Computed values

compound & symmetry & system & theory & electron affinity (EA) [eV] & measured \\
\hline
B2NP & R3m & (11-20) surface, 8.7 Å film & HSE06@PBE & 4.15 & - \\
hexagonal-diamond germanium & - & (10-10) face, 10.4 Å film, hydrogen-capped & HSE06 & 3.28 & - \\
cubic boron nitride & F-43m & (110) face, 5.1 Å film & PBE0@PBE & 3.02 & BN (cubic, F-43m): electron affinity = -0.3 eV \\
stishovite (silicon dioxide) & P4$_2$/mnm & (110) face, 15.0 Å film & r²SCAN & 3.89 & SiO2 (amorphous): electron affinity = 0.9 eV (300 K, approximate) \\
Zn3SSeTe & P3m1 & (11-20) surface, 6.1 Å film & PBE & 3.70 & - \\
t-hafnium dioxide & - & (100) face, 8.9 Å film & PBE0@PBE & 1.05 & HfO2 (phase not stated): electron affinity = 2.5 eV \\
Hf1 S1 Se1 & - & neutral antisite Se on the S sublattice (SeS) in a sheet, 36-atom cell & SCAN & 5.15 & - \\
orthorhombic antimony(III) sulfide & Pnma & 2D slab, 2 layers & PBE+D3(BJ) & 4.13 & - \\